Relaxed structures from a DFT study of these cases:
- an O vacancy with added Cl near the interface of amorphous HfO2 on amorphous SiO2
- an O vacancy near the interface of amorphous HfO2 on amorphous SiO2

They can include metastable forms and reference structures, such as a clean host or a free molecule. Learned potentials proposed many of the starting structures, and made any amorphous part.

A periodic cell (ClHf40O149Si35, charge -1), relaxed in HSE06:
225
Lattice="11 0 0 0 11 0 0 0 24.3671" pbc="T T T"
O 7.071 3.651 0.021
Si 8.08 2.376 0.143
Hf 8.009 7.368 0.14
Hf 3.275 10.758 0.3
O 1.157 3.307 0.549
O 0.881 8.606 0.493
O 7.16 1.225 0.878
Hf 4.328 7.576 0.941
O 9.369 2.836 1.037
Hf 10.595 4.683 1.128
O 6.241 8.007 1.206
Hf 10.844 10.187 1.228
O 1.522 0.28 1.357
O 8.685 5.79 1.379
O 9.09 8.685 1.41
Hf 7.434 10.152 1.515
O 3.968 0.882 1.899
O 3.496 9.309 1.856
O 9.239 0.189 1.972
Hf 2.286 2.212 2.108
O 0.54 5.99 2.31
O 4.293 3.323 2.409
O 3.396 6.704 2.493
Hf 5.731 1.919 2.653
O 5.912 10.821 2.823
O 7.45 2.976 2.904
O 0.233 9.066 2.985
O 0.355 1.91 3.116
Hf 9.326 1.945 3.128
Hf 7.838 4.953 3.079
O 1.977 3.933 3.18
O 9.814 4.174 3.197
Hf 1.656 7.604 3.306
O 7.676 9.203 3.31
O 5.924 5.467 3.497
Hf 9.403 8.262 3.52
Hf 3.731 10.496 3.524
Hf 3.837 4.947 3.583
O 2.592 1.109 3.959
O 8.289 6.632 4.178
O 8.249 0.662 4.275
Hf 0.372 4.988 4.32
O 2.807 8.81 4.427
O 10.913 7.062 4.549
O 5.411 1.71 4.587
O 2.167 6.046 4.666
Hf 6.732 10.174 4.782
Hf 1.073 1.883 5.097
O 4.736 10.233 5.191
O 9.935 2.338 5.258
O 7.533 4.389 5.35
O 3.95 3.939 5.35
Hf 6.532 6.279 5.461
O 6.223 8.254 5.452
O 9.334 8.952 5.456
O 0.309 0.072 5.576
O 4.507 6.359 5.578
O 1.298 3.844 5.695
O 10.09 5.181 6.021
Hf 4.192 8.423 6.13
Hf 9.048 0.276 6.152
Hf 4.517 2.212 6.302
Hf 9.855 7.185 6.389
Hf 8.875 3.562 6.528
O 2.521 1.696 6.625
Hf 2.781 5.217 6.575
O 7.95 6.651 6.99
O 8.06 1.74 7.102
O 2.864 9.71 7.087
O 0.458 8.144 7.189
Hf 0.938 10.138 7.196
O 4.966 0.553 7.485
O 3.18 7.039 7.515
O 5.805 2.967 7.712
O 10.289 0.049 7.903
O 1.163 5.586 7.891
O 5.041 8.84 7.939
O 3.346 3.813 7.995
O 0.134 2.971 8.084
Cl 7.867 9.807 8.069
O 5.693 5.795 8.267
Hf 6.609 1.14 8.528
O 8.773 4.215 8.486
Hf 1.964 2.26 8.559
O 1.779 0.235 8.723
Hf 1.612 7.425 8.804
Hf 7.683 6.055 8.945
Hf 3.783 10.475 8.857
O 9.735 6.558 9.068
Hf 10.83 4.625 9.152
Hf 5.02 4.078 9.338
Hf 4.794 7.451 9.327
O 3.662 1.599 9.53
O 3.053 8.61 9.604
O 0.278 8.965 9.609
O 8.399 1.257 9.765
O 6.841 7.634 9.827
O 5.793 10.664 9.828
Hf 9.921 10.785 9.81
O 3.659 5.889 10.015
O 6.05 2.346 10.172
O 1.441 3.599 10.303
O 6.863 4.708 10.258
O 0.952 6.243 10.416
Hf 8.018 3.058 10.65
Hf 10.3 7.646 10.84
O 8.991 9.255 10.828
O 10.98 0.978 10.886
O 9.905 3.788 10.886
Hf 6.926 9.417 10.951
O 4.007 3.736 11.181
O 4.987 8.44 11.267
O 3.649 10.701 11.386
Hf 4.226 1.711 11.478
Hf 2.547 5.113 11.502
Hf 0.306 2.642 11.838
O 8.843 6.563 11.774
Si 4.053 9.389 12.212
O 7.367 10.877 12.202
O 2.363 1.948 12.383
O 7.97 2.439 12.484
O 0.311 7.737 12.517
O 5.524 1.611 12.945
O 7.145 8.171 12.889
O 0.946 4.373 12.999
O 2.845 8.697 13.039
Si 7.08 1.203 13.057
O 3.386 5.942 13.11
Si 8.275 7.004 13.193
O 5.136 9.762 13.411
O 0.262 1.915 13.716
Si 1.783 1.427 13.833
O 7.61 5.804 14.04
O 1.849 10.854 13.973
Si 10.962 7.566 14.065
Si 6.116 8.681 14.092
O 9.351 7.732 14.169
O 9.596 4.196 14.385
Si 4.278 6.074 14.43
O 5.318 7.337 14.437
Si 2.171 9.353 14.365
Si 0.192 4.583 14.454
O 7.515 0.929 14.591
O 5.015 4.637 14.643
O 0.361 6.159 14.723
O 2.74 2.077 14.937
O 0.808 8.672 14.87
Si 8.307 4.832 15.138
O 7.061 9.374 15.209
O 3.22 9.315 15.588
O 7.183 3.826 15.749
Si 7.698 10.81 15.706
O 0.709 3.883 15.817
O 3.509 6.327 15.854
Si 5.571 3.89 15.97
O 4.946 2.416 16.225
O 9.245 10.827 16.225
Si 3.407 1.963 16.395
O 8.866 5.707 16.38
O 0.341 1.41 16.778
O 6.859 0.205 17.02
O 3.186 0.504 17.017
Si 0.923 2.919 17.085
Si 3.357 9.917 17.068
O 5.034 4.728 17.266
Si 4.304 6.183 17.262
Si 10.065 0.605 17.392
O 2.518 2.91 17.362
O 5.56 7.186 17.442
O 4.824 9.681 17.627
Si 8.95 5.728 17.981
O 2.393 9.117 18.08
Si 6.188 10.297 18.147
O 9.196 1.732 18.191
O 3.269 6.562 18.439
O 0.206 3.396 18.458
O 10.311 6.444 18.459
O 10.494 10.548 18.539
O 8.756 4.246 18.564
O 7.062 9.004 18.566
O 7.785 6.549 18.659
Si 6.523 7.486 18.7
Si 9.715 3.045 18.991
Si 2.648 7.903 19.128
O 5.992 0.215 19.441
Si 10.707 7.173 19.843
O 1.259 7.5 19.754
Si 9.974 10.175 20.03
O 5.83 7.155 20.114
O 9.93 8.568 20.127
O 3.606 8.431 20.335
O 8.499 10.762 20.311
Si 7.078 0.462 20.599
O 9.671 2.881 20.61
O 7.238 2.049 20.745
O 10.429 6.167 21.083
O 10.987 10.851 21.106
Si 4.699 7.575 21.179
Si 8.368 2.84 21.578
O 3.923 6.283 21.763
O 7.784 4.295 21.938
O 6.448 10.895 21.946
O 5.452 8.475 22.306
O 1.011 7.541 22.521
Si 0.468 0.281 22.583
O 1.01 1.826 22.598
Si 10.632 6.627 22.63
O 5.203 4.208 22.66
O 2.601 4.085 22.789
Si 3.88 5.117 22.907
O 1.78 10.257 22.945
O 8.614 2.063 22.992
Si 6.13 9.768 23.017
Si 6.7 4.605 23.113
O 9.395 7.501 23.122
Si 1.938 2.799 23.539
O 6.806 6.133 23.525
Si 1.663 8.632 23.476
O 10.784 5.403 23.677
O 10.447 10.906 23.74
O 3.233 8.55 23.831
O 7.474 9.399 23.857
O 5.164 10.41 24.132
O 3.04 1.819 24.207
O 3.954 5.87 24.324

A periodic cell (ClHf40O149Si35, charge +3), relaxed in HSE06:
225
Lattice="11 0 0 0 11 0 0 0 24.3671" pbc="T T T"
O 7.183 3.759 0.137
Hf 8.012 7.432 0.059
Si 8.072 2.394 0.183
Hf 3.367 10.692 0.231
O 1.344 3.223 0.505
O 7.059 1.301 0.888
Hf 4.382 7.537 0.855
O 1.041 8.657 0.863
O 9.389 2.753 1.124
O 6.25 8.101 1.108
Hf 10.825 4.399 1.175
O 9.104 8.831 1.219
Hf 7.28 10.127 1.32
O 1.722 0.296 1.359
Hf 10.847 10.462 1.551
O 8.62 6.273 1.833
O 4.119 0.878 1.854
O 3.636 9.314 1.854
O 8.949 0.161 2.029
Hf 2.444 2.137 1.995
O 0.655 5.865 2.264
O 3.438 6.706 2.444
O 4.172 3.383 2.493
Hf 5.701 1.953 2.684
O 5.968 10.764 2.908
O 7.386 3.011 3.008
O 0.03 1.119 3.096
Hf 9.18 1.841 3.14
Hf 1.553 7.609 3.078
Hf 9.265 7.931 3.051
O 7.563 8.939 3.095
O 0.031 9.042 3.055
O 1.355 3.373 3.242
O 9.793 4.122 3.201
Hf 7.885 4.973 3.304
Hf 3.835 10.487 3.466
Hf 3.998 5.116 3.646
O 5.962 5.464 3.679
O 2.599 1.042 3.865
Hf 0.356 4.941 4.336
O 10.828 7.031 4.345
O 2.78 8.754 4.364
O 8.067 0.518 4.47
O 2.144 5.959 4.543
O 8.292 6.632 4.481
O 5.253 1.679 4.573
Hf 6.848 9.838 4.633
Hf 1.13 1.891 4.916
O 4.842 10.089 5.147
O 9.97 2.236 5.216
O 3.876 3.88 5.297
O 6.072 8.013 5.356
O 8.937 9.161 5.411
O 7.615 4.343 5.482
O 4.392 6.254 5.528
O 1.294 3.809 5.739
O 0.368 0.09 5.756
Hf 6.49 6.107 5.792
Hf 4.037 8.348 5.931
Hf 9.356 0.248 5.986
O 10.112 5.207 6.035
Hf 9.737 7.264 6.102
Hf 4.448 2.21 6.307
Hf 2.759 5.154 6.532
O 2.461 1.644 6.603
Hf 9.034 3.505 6.636
O 8.174 1.585 7.041
O 0.426 8.006 7.038
O 8.029 6.738 7.085
O 2.826 9.698 7.289
Hf 0.848 10.009 7.365
O 4.983 0.575 7.525
O 3.295 7.048 7.485
Cl 6.909 9.462 7.472
O 5.87 2.975 7.628
O 5.364 8.935 7.761
O 9.724 10.363 7.757
O 3.398 3.736 7.936
O 10.947 3.053 7.976
O 1.264 5.526 7.961
O 5.819 5.819 8.061
Hf 6.669 1.224 8.459
Hf 1.803 2.294 8.463
O 8.731 4.216 8.521
O 0.868 0.501 8.716
Hf 1.693 7.387 8.724
Hf 7.807 6.086 8.997
Hf 3.986 10.478 8.996
Hf 10.821 4.65 9.216
O 9.802 6.497 9.249
Hf 5.06 4.094 9.273
Hf 4.883 7.375 9.368
O 0.48 8.948 9.447
O 3.339 1.345 9.499
O 3.274 8.573 9.524
O 8.435 1.307 9.67
O 6.904 7.698 9.749
O 5.956 10.579 9.738
Hf 10.004 10.95 9.742
O 3.843 5.833 9.975
O 5.987 2.329 10.075
O 1.363 3.555 10.229
O 6.826 4.75 10.24
O 1.112 6.316 10.442
O 9.054 9.336 10.584
Hf 7.989 3.094 10.665
Hf 10.432 7.747 10.85
O 9.867 3.794 10.908
O 3.951 3.663 11.023
Hf 7.036 9.387 11.084
O 10.817 0.939 11.164
O 5.083 8.352 11.272
O 3.793 10.609 11.282
Hf 4.137 1.693 11.469
Hf 2.563 5.093 11.516
O 8.97 6.714 11.812
Hf 0.27 2.65 11.928
O 7.454 10.972 12.113
Si 4.164 9.333 12.214
O 2.34 1.923 12.372
O 7.858 2.524 12.485
O 0.371 7.932 12.527
O 5.473 1.557 12.864
O 7.276 8.23 12.941
Si 7.051 1.225 13.049
O 1.058 4.384 12.957
O 3.49 5.941 13.005
O 2.955 8.719 13.066
Si 8.421 7.07 13.275
O 5.293 9.774 13.327
O 0.306 1.96 13.793
Si 1.821 1.45 13.889
O 1.944 10.878 13.975
O 7.741 5.874 14.098
Si 0.082 7.648 14.092
Si 6.193 8.693 14.139
O 9.677 4.214 14.241
O 9.477 7.819 14.24
Si 0.265 4.609 14.435
Si 4.339 6.077 14.377
O 5.372 7.349 14.372
Si 2.307 9.393 14.413
O 7.506 0.911 14.553
O 5.08 4.651 14.585
O 0.473 6.189 14.609
O 2.802 2.164 14.916
O 0.964 8.688 14.929
Si 8.424 4.802 15.127
O 7.102 9.39 15.26
O 3.391 9.384 15.597
O 7.237 3.853 15.711
O 3.5 6.345 15.743
Si 7.699 10.86 15.747
O 0.728 3.912 15.802
Si 5.621 3.949 15.956
O 4.956 2.499 16.254
O 9.218 10.909 16.317
Si 3.415 2.042 16.413
O 9.145 5.506 16.384
O 0.315 1.467 16.866
O 6.77 0.287 16.974
O 3.122 0.567 16.965
Si 0.906 2.983 17.119
Si 3.354 9.991 17.102
O 5.093 4.863 17.199
Si 4.238 6.25 17.197
O 2.507 2.979 17.369
O 5.371 7.381 17.42
Si 10.04 0.67 17.505
O 4.75 9.845 17.814
Si 8.969 5.745 17.971
O 2.346 9.12 18.011
O 7.697 6.641 18.212
Si 6.172 10.422 18.176
O 9.171 1.817 18.275
O 3.128 6.536 18.335
O 0.161 3.522 18.451
O 7.037 9.104 18.541
O 10.258 6.503 18.558
Si 6.489 7.58 18.572
O 8.703 4.351 18.733
O 10.437 10.61 18.672
Si 9.701 3.14 19.056
Si 2.609 7.905 19.062
O 6.05 0.398 19.427
O 1.251 7.6 19.817
Si 10.716 7.199 19.929
O 5.946 7.156 20.041
Si 9.915 10.17 20.148
O 3.658 8.369 20.22
O 9.884 8.558 20.247
O 8.45 10.77 20.448
Si 7.063 0.558 20.645
O 9.727 2.932 20.678
O 7.267 2.131 20.847
Si 4.755 7.533 21.06
O 10.579 6.125 21.155
O 10.893 10.787 21.298
Si 8.429 2.897 21.641
O 4.032 6.219 21.675
O 6.299 10.972 21.931
O 7.875 4.359 22.042
O 5.41 8.468 22.241
O 1.073 1.752 22.62
Si 0.434 0.242 22.729
O 2.678 4.031 22.704
O 5.276 4.16 22.722
Si 10.685 6.478 22.723
Si 3.946 5.086 22.836
O 1.043 7.398 22.867
Si 6.129 9.746 22.912
O 8.643 2.094 23.06
O 9.436 7.362 23.136
O 1.708 10.174 23.105
Si 6.749 4.623 23.176
Si 2.088 2.718 23.432
O 6.761 6.15 23.615
Si 1.631 8.59 23.727
O 7.524 9.367 23.665
O 10.713 5.233 23.796
O 3.252 8.57 23.873
O 10.499 0.015 24.002
O 3.195 1.76 24.127
O 5.322 10.334 24.213
O 3.93 5.855 24.256
